Simulation summary

When the band of the Si-O stretch of OH bonded to Hf and Si (one mode per cell) at the reacting site after the step O-HfCl3* + H → O-HfCl2* + HCl (earlier: HfCl4 binds at O-H and loses Cl as HCl) on α-cristobalite SiO2(101) surface with 4.9 single silanol groups per nm² (cell area 1.6 nm²) is calculated with rev-vdW-DF2 (remark: not checked against measurements; the product may have lower forms; less sure, as it couples to atoms that were held), the infrared intensity I_⊥ (per cell, field perpendicular to the surface plane) is 40 km/mol.